| Formula | Space group | Case | Functional | Remark | Result |
|---|---|---|---|---|---|
| HfZrO4 (hafnium zirconate) | Pc, No. 7 | hafnium-site strontium, total magnetic moment 0 μB for q = 0 and 1 μB for q = -1 | DD-r2SCAN | one charge is never the lowest (negative U) | mass-weighted lattice relaxation ΔQ between the 0 and -1 charge states 6.56 amu^½ Å; largest shift in atomic position between the relaxed 0 and -1 charge states 0.44 Å |
| Al3Hf | I4/mmm | interstitial C next to a vacancy of Hf, D022 structure | RPBE + defect scattering theory | not checked against measurements; probably only metastable against splitting into two defects | average residual resistivity per at.% over crystal directions, dilute limit 32.2 μΩ cm per at.% |
| the first transition state in the aqueous cleavage of the Ga-P bond of Ga(OH)2(H2O)-PH2 (a cluster model of GaP) by H3PO4 | - | 1 further explicit water, etchant at 1 mol/L, a path on which the metal first binds the new group; at this point: Ga-O forms | ωB97M-V/SMD//B3LYP-D4 | - | Wiberg bond index of the Ga–P bond to the leaving group 0.98; IAO charge on the central Ga atom 1.10 e; leaving-phosphorus IAO charge -0.17 e; Wiberg bond order (WBO) of the forming gallium–oxygen bond 0.16 |
| Ta2N (tantalum heminitride) | P-31m, No. 162 | Ir solute, element-rich limits at μ_i = μ_i(pure element) or where a vacancy formation energy reaches zero, other compounds neglected | RPBE on r2SCAN geometries | not checked against measurements; a lower, disordered structure isn't counted; this route is in doubt | Ta-rich equilibrium activation enthalpy of interstitial diffusion, with its most stable site as the zero of energy 4.91 eV; N-rich equilibrium activation enthalpy of interstitial diffusion, with its most stable site as the zero of energy 6.09 eV |
| ceria (ceric oxide) | Fm-3m, No. 225 | cerium-site lead | r2SCAN | - | shortest Pb–O bond length, q = +3 2.15 Å; Pb displacement from the ideal lattice site, charge state +3 0.44 Å; shortest Pb–O bond length, q = +2 2.15 Å; Pb displacement from the ideal lattice site, charge state +2 0.36 Å; shortest Pb–O bond length, q = 0 2.32 Å; Pb displacement from the ideal lattice site, charge state 0 0.01 Å |
| Si(CH3)3(NHSiF3) + HF → Si(CH3)3(NH2) + SiF4 (in water) | - | 1 M in pure H2O, no dissociation, no explicit solvent waters | r2SCAN-D4/SMD//B3LYP-D4 | checked against only a few measurements; the continuum hydrates HF too weakly | G(products) − G(reactants) at 25 °C -36.9 kJ mol⁻¹ |
| amorphous oxide of In and Ga in the atomic ratio 2:1 | - | O atom (neighbours Ga at 1.92 Å (which has 6 O), Ga at 1.97 Å (5 O), In at 2.06 Å (5 O); 2.52 Å from the defect) at an O vacancy (charge 0; the missing O was bonded to 2 In and 1 Ga; nearest metals Ga at 1.5 Å, In at 1.9 Å, In at 2.4 Å, In at 3.2 Å and Ga at 3.3 Å) | LAK on r2SCAN geometries | such values missed their lab check; a learned potential made the glass | ¹⁷O quadrupolar coupling constant C_Q 3.85 MHz; η_Q 0.40 |
| (001)-(2×1) surface of Ge, clean away from the reaction site | - | reaction CH3* → CH2* + H* (decomposition of an adsorbed fragment; the group's H moves to a surface Ge atom that is three or more bonds from its site) at the two atoms of one dimer (Ge-CH3 and Ge-H), 2.56 nm² supercell | RPBE//r2SCAN+rVV10 | not checked against measurements | reaction energy for forming the product at the most favourable site found 0.96 eV |